First-principles data

| crystal | space group | system | theory | result |
|---|---|---|---|---|
| BaPr2NiO5 | Immm | - | r²SCAN+U | effective mass of electrons 0.95 m_0 |
| Ag2Mg2F7 | No. 227 | - | r2SCAN meta-GGA | electron occupation of the 4d subshell per silver atom 9.6; Ag 4d-band center vs. EF (occupied states) -1.77 eV; electron occupation of the 2p subshell per fluorine atom 5.8; F 2p-band center vs. EF (occupied states) -3.31 eV |
| CaNiAs2 | No. 63 | - | r2SCAN meta-GGA | CIELAB lightness 73; CIE a* 3; CIELAB yellow-blue coordinate b* 7; metric chroma C*ab 7 |
| Zr2CuSi4 | No. 63 | - | r2SCAN meta-GGA | 400–700 nm absorption cross section per volume of a sphere in water in the small-particle limit 11 μm²/μm³; 700–1350 nm absorption cross section per volume of a sphere in water in the small-particle limit 4.4 μm²/μm³ |
| Ba2GaAsO | No. 11 | - | r²SCAN+rVV10 | average atomic basin volume of barium from Bader analysis 28.0 Å^3; average atomic basin volume of gallium from Bader analysis 24.3 Å^3; average atomic basin volume of arsenic from Bader analysis 37.7 Å^3; average atomic basin volume of oxygen from Bader analysis 16.3 Å^3 |
| C18H16N2S2 | No. 14 | - | HSE06 hybrid DFT | calculated energy gap 4.2 eV |
| Ag2GeTeS2 | No. 44 | - | r²SCAN + SOC | valence-band spin-splitting energy 47 meV; valence-band spin-splitting strength αv 1.6 eV Å; conduction band spin-splitting energy 56 meV; spin-splitting parameter α of the conduction band 1.9 eV Å |
| KSnSe3 | No. 2 | - | r²SCAN+rVV10 | band center ε_4p − E_VBM of occupied Se states -2.13 eV |
| La2Pd2Ag | No. 127 | - | r2SCAN meta-GGA | bulk modulus B0 73 GPa |
| TiZn | No. 123 | - | r2SCAN meta-GGA | average Bader charge of Ti 1.01 e; average Bader charge of Zn -1.01 e |
| Mg3In2Al | Cmmm | - | r2SCAN meta-GGA | energy width ΔE of the hyperbolic window 0.00 eV; average interband ε₂ between 800 and 2500 nm 20 |
| ScIr7 | No. 225 | iridium-193 Mössbauer spectra | r2SCAN meta-GGA | average isomer shift relative to Ir metal 0.27 mm/s |